## Ga3InSSe3 (space group P3m1), at a pressure of 2 GPa
PBE+D3(BJ) results
CBM effective mass: 0.11 mₑ

## magnesium cadmium mercury sulfide Mg2Cd2HgS5 (space group P3m1), same cell size and shape as Mg2Cd2HgSe5
GGA-PBE results
CBM effective mass: 0.12 mₑ

## AsNa6O8P (space group P23)
mBJ results
CBM effective mass: 0.74 mₑ

## CsInMoS4 (space group F-43m)
r²SCAN results
CBM effective mass: 0.98 mₑ

## stishovite (SiO2) (space group P42/mnm)
GGA-PBE results
CBM effective mass: 0.43 mₑ
expt.: SiO2 (amorphous): electron mass = 0.5 m_e (film, tunnelling effective mass, thermally grown thin oxide, Fowler-Nordheim tunnelling)

## ClPSi (space group P1)
PBEsol+D3(BJ) results
remark: doubtful
CBM effective mass: 0.94 mₑ

## strontium aluminum zirconium oxide SrAl2ZrO6 (space group P4/mmm), at a pressure of 4 GPa
GGA-PBEsol results
CBM effective mass: 0.58 mₑ

## GeO6Si2 (space group C222), ε_biax = +2% in the (001) plane, all other strains zero
DFT-LDA results
CBM effective mass: 0.53 mₑ

## Mg2N4SiSn (space group I-4)
GLLB-SC results
CBM effective mass: 0.30 mₑ

## SrZrO3 (space group Imma)
AM05 results
CBM effective mass: 0.61 mₑ

## iron arsenic sulfide (space group P2_1/c), ε_biax = -4.5% in the (100) plane, all other strains zero
DFT-LDA results
remark: doubtful
CBM effective mass: 2.27 mₑ

## HO2Sc (space group Cmc2_1), at a pressure of 4 GPa
r2SCAN+D3(BJ) results
remark: doubtful
CBM effective mass: 1.67 mₑ

## ordered In0.5Sc0.5N (space group R3m)
MS2 results
CBM effective mass: 0.18 mₑ

## ordered Hg0.25Zn0.75Te (space group Amm2)
GGA-PBEsol results
CBM effective mass: 0.05 mₑ

## indium gallium aluminum nitride InGaAlN3 (space group P3m1)
GGA-PBE results
CBM effective mass: 0.12 mₑ

## WMoO6 (space group Amm2), +3% uniaxial strain along [010], other dimensions held
DFT-LDA results
remark: doubtful
CBM effective mass: 0.41 mₑ

## ordered Zr0.5Ti0.5O2 (space group P-4m2)
DFT-LDA results
remark: doubtful
CBM effective mass: 0.92 mₑ

## lead hafnium titanium oxide Pb2HfTiO6 (space group Pmm2)
GGA-PBE results
remark: doubtful
CBM effective mass: 1.20 mₑ

## ordered Cd0.5Mg0.5Te (space group P3m1), -0.8% isotropic strain within the (0001) plane
GGA-PBEsol results
CBM effective mass: 0.11 mₑ

## Ge3Si13 (space group Cm), +2% uniaxial strain along [100]
AM05 results
CBM effective mass: 0.31 mₑ

## double perovskite AgCl6Rb2Sb
rSCAN results
CBM effective mass: 0.36 mₑ

## diindium pentatelluride (space group I4/m)
GGA-PBEsol results
CBM effective mass: 0.30 mₑ

## ordered Zr0.75Ti0.25Se2 (space group Amm2)
DFT-LDA results
CBM effective mass: 1.14 mₑ

## monoclinic silver carbonate, +1.2% [100]/[010] shear strain
PBE+D3 results
CBM effective mass: 0.74 mₑ

## AgGaSSe (space group I2_12_12_1)
DFT-LDA results
CBM effective mass: 0.07 mₑ

## aluminum gallium arsenide Al3Ga4As7 (space group R3m)
SCAN results
CBM effective mass: 0.06 mₑ

## aluminum hafnium titanium oxide Al4HfTiO10 (space group Amm2), -1.2% isotropic strain within the (001) plane
r²SCAN results
remark: doubtful
CBM effective mass: 4.32 mₑ

## Mg3Zn4S2Se5 (space group R3m), +3.38% shear strain between [1-100] and [0001]
GGA-PBE results
CBM effective mass: 0.15 mₑ

## Na2WO4 (space group Fd-3m), -3% uniaxial strain along [111]
GGA-PBEsol results
CBM effective mass: 0.52 mₑ

## zinc thallium gallium oxide ZnTlGaO4 (space group R3m)
GGA-PBEsol results
remark: doubtful: the gap is so narrow that the bands may be inverted
CBM effective mass: 0.10 mₑ

## sodium germanate (space group Cmc2_1), at a pressure of 10 GPa
mBJ results
CBM effective mass: 0.64 mₑ

## GeN4SiZn2 (space group P2_1), +4.5% [001]/[010] shear strain
r²SCAN results
CBM effective mass: 0.27 mₑ